DFT results

GGA-PBEsol predicts that tetragonal YScSb (P4/nmm, no. 129) has an elastic tensor component C33 of 159.2 GPa, an elastic tensor component C44 of 40.49 GPa, an intraband plasma frequency ωp (isotropic average) of 2.796 eV, a basal-plane Drude plasma energy ħω_p of 3.288 eV, a c-axis Drude plasma frequency of 1.357 eV and a bulk resistivity × MFP, directional mean of 19.23 10⁻¹⁶ Ω m².
SG4 predicts that KScPo2 (P63/mmc) (remark: doubtful: it includes the strain energy of another functional's geometry) has a formation energy per atom of -0.92 eV/atom.
MACE-MPA-0 (machine-learned potential) gives monoclinic Ca₂SnF₈ (C2/m, no. 12) (+1.5% shear, axes [010] and [001]) an elastic strain energy of 0.160 meV atom⁻¹ and a τ of 0.232 GPa.
GGA-PBEsol gives monoclinic Cd₂Hg₂ZnSe₅ (Cm, no. 8) (at the lattice parameters of Cd₂Hg₂ZnS₅) (remark: doubtful: the gap is so narrow that the bands may be crossed or inverted) a calculated minimum direct energy gap of 0.145 eV.
r²SCANh gives monoclinic Na₂In₄ICl₅ (C2/m, no. 12) a calculated Eg of 2.33 eV.
r²SCAN predicts that Au3In (Pmmn) (-3% uniaxial strain along [001]) (remark: doubtful: the k-mesh, or the interpolation on it, may be too coarse) has an elastic strain energy of 3.408 meV atom⁻¹ and a σ_uniaxial (tensile > 0) of -1.469 GPa.
PET-OMAD-S (machine-learned potential) gives tetragonal AgCd₂TlSe₄ (I-42m, no. 121) a GH of 15.53 GPa, a Hill Young's modulus EH of 42.15 GPa, an elastic tensor component C11 of 61.30 GPa, an elastic tensor component C12 of 43.17 GPa, an elastic tensor component C13 of 43.34 GPa and an elastic tensor component C33 of 60.65 GPa.
AM05 predicts that trigonal InAl₂N₃ (P-3m1, no. 164) (uniaxially strained by +3% along [1-100]) has a calculated minimum direct energy gap of 2.585 eV.
rVV10 gives monoclinic AlBN₂ (Pm, no. 6) (uniaxially strained by +1% along [100]) a calculated Eg of 1.76 eV.
AM05 predicts that tetragonal MgAl₂Se₄ (I422, no. 97) has a calculated minimum direct energy gap of 0.864 eV.
HSE06+D3 predicts that monoclinic B₂BrI₅ (Pm, no. 6) (external pressure of 8 GPa) has a maximum first-shell Br–neighbour separation r_max of 1.881 Å and a relative volume change of -38.40 %.
EAM (force field) gives monoclinic NiAg₂Cu₃ (P2/m, no. 10) a GH of 28.17 GPa, a Hill Young's modulus EH of 78.40 GPa, a polycrystalline Poisson's ratio ν (Hill average) of 0.391, a speed of sound (longitudinal, polycrystalline) of 4.121 km s⁻¹, a polycrystalline transverse sound velocity of 1.741 km s⁻¹ and a θD^el of 244.0 K.
rVV10 gives SiGe3Te4I4 (P1) (remark: doubtful: it relaxed to a cell whose proportions differ from the given one's by over 8%) a formation energy per atom of -0.28 eV/atom.
r²SCAN gives rhombohedral MgSn₄Se₅ (R-3m, no. 166) (under biaxial strain of +1% in the (0001) plane) a lowest optical phonon frequency at Γ (imaginary shown as negative) of -29.75 1/cm.
r²SCAN predicts that CaGaAsO (P63mc) has a formation energy per atom of -1.80 eV/atom.
GGA-PBEsol predicts that orthorhombic Mg₂CdO₃ (Immm, no. 71) has a lowest optical phonon frequency at Γ (imaginary shown as negative) of 128.7 1/cm, a mean high-frequency relative permittivity of 4.246 and a directionally averaged long-wavelength refractive index of 2.061.
AM05 predicts that trigonal Sc₂AlGaW₂O₁₂ (P-3, no. 147) has an electron band mass of 1.42 m0.
MS2 predicts that triclinic NaCuHgSiSSe₃ (P1, no. 1) (remark: doubtful: it includes the strain energy of another functional's geometry) has a formation energy per atom of -0.47 eV/atom.
vdW-DF-cx gives hexagonal Sc₂PBi (P6₃/mmc, no. 194) (external pressure of 1.5 GPa) a lowest optical phonon frequency at Γ (imaginary shown as negative) of 52.77 1/cm.
HISS gives triclinic ZnScGaSe₂STe (P1, no. 1) a calculated Eg of 2.85 eV.
r²SCAN predicts that monoclinic Ge₅SSeTe₃ (Cm, no. 8) (under biaxial strain of -1% in the (001) plane) has a lowest optical phonon frequency at Γ (imaginary shown as negative) of 39.28 1/cm.
OFR2 predicts that InVSe2 (P-6m2) (+2.25% shear strain between [0001] and [1-100]) has a near-Fermi-level density of states (DOS, window half-width ≈ 0.2 eV) of 0.546 states/eV per atom, a ⟨vF⟩ of 3.463 10⁵ m/s, an elastic strain energy of 0.429 meV atom⁻¹ and a τ of 0.280 GPa.
r²SCAN+SOC predicts that TiIr2Ga (I4/mmm) has a formation energy per atom of -0.85 eV/atom.
HSE gives A15 V₃Au (remark: without LO-TO splitting) an ω_max(Γ) of 278 1/cm.
PET-OMat-S (machine-learned potential) gives tetragonal Ti₂Co (I4/mmm, no. 139) a formation energy per atom of -0.30 eV/atom.
r²SCAN+D3(BJ) gives orthorhombic SiGeCl₄ (Pmn2₁, no. 31) (under biaxial strain of +2% in the (100) plane) an elastic strain energy of 1.103 meV atom⁻¹ and a mean in-plane stress (negative in compression) of 0.290 GPa.
r²SCAN predicts that hexagonal CrGe₂ (P6₂22, no. 180) has a hole effective mass (harmonic mean over directions) of 1.362 m0.
HSEsol gives monoclinic LaAuS₂ (P2₁/m, no. 11) ([100] axis strained by +3.6%, remaining dimensions unchanged) a calculated minimum direct energy gap of 2.284 eV.
HSE gives monoclinic CdSbO₂Cl (P2₁/m, no. 11) a calculated minimum direct energy gap of 3.594 eV.
PET-MAD-S 1.6 (machine-learned potential) gives Hf2TiZr6Ag3 (Cmmm) a GH of 31.63 GPa, a Hill Young's modulus EH of 84.99 GPa, a frequency of the highest optical mode at Γ in the computed cell of 176.2 1/cm, an energy relative to the composition-weighted average of HfZr₂Ag and TiZr₂Ag in their P4/mmm forms of 8.888 meV atom⁻¹, a polycrystalline Poisson's ratio ν (Hill average) of 0.344 and a speed of sound (longitudinal, polycrystalline) of 3.997 km s⁻¹.
optB88-vdW predicts that hexagonal V₄GaC₂P (P-6m2, no. 187) has a near-Fermi-level density of states (DOS, window half-width ≈ 0.2 eV) of 0.558 states/eV per atom.
optB86b-vdW+SOC predicts that tetragonal BaMn₂SbAs (I4mm, no. 107) (remark: not the ground state) has a net magnetization of 0.80 μB per atom.